DFT results

Crystal; Symmetry; Case; Functional; Remark; Result
trigonal Fe3Co2PtNi6; P3m1, No. 156; Ag-on-Ni substitution (site 2 of 6), 5.56% Ag; r2SCAN; -; "mean density of states in a window of roughly ±0.4 eV centred on E_F 0.983 states/eV per atom; spin polarization P close to the Fermi level -71.28 %; total spin moment m_s of the cell 50.14 μB; maximum local spin moment 3.020 μB"
monoclinic Rh2ZnB; P21/m, No. 11; neutral B vacancy defect, 32-atom cell, from the pure elements; HSE06; doubtful: it includes the strain energy of another functional's geometry; defect formation enthalpy ΔH_f 2.18 eV
rhombohedral LaYBi2; R-3m, No. 166; -; TM; -; mean density of states in a window of roughly ±0.4 eV centred on E_F 0.183 states/eV per atom
GdCu2In; -; (110) film, about 9 Å thick, with Hf for the outermost Gd; r2SCAN; -; vacuum work function 4.45 eV
ZrTiSn; I4/mmm; -; r2SCAN; "doubtful; without LO-TO splitting"; highest optical phonon frequency at Γ 246 cm-1
monoclinic ordered Cd0.5Hg0.5Se(010) surface; Cm, No. 8; 6.5 Å film; HISS; -; theoretical bandgap 2.11 eV
monoclinic Cs3GaP2; P21/c, No. 14; Cd-on-Ga substitution (site 1 of 2), 1 in 8; HSE06; doubtful: it includes the strain energy of another functional's geometry; substitution energy 1.69 eV
tetragonal NbAu6Zn; P4/mmm, No. 123; -; PET-OMat-S (machine-learned potential); -; average volume per atom 17.7 Å3/atom
monoclinic LiMnF4(010) surface; P21/c, No. 14; 11.6 Å film; HSE06; -; theoretical bandgap 3.94 eV
monoclinic Nb3Mo2CrC4N2; C2/m, No. 12; -; r2SCAN; "not the ground state; doubtful"; mean density of states in a window of roughly ±0.4 eV centred on E_F 0.480 states/eV per atom
cubic Cs2InCrBr6; Fm-3m, No. 225; -; r2SCAN; not the ground state; "theoretical largest gap near E_F 0.893 eV; theoretical HOMO-LUMO energy gap ΔE_HL 0.893 eV"
orthorhombic In2GaP2Sb; Imm2, No. 44; Pb-on-Ga substitution, 1 in 5; r2SCAN+rVV10; -; substitution energy 1.91 eV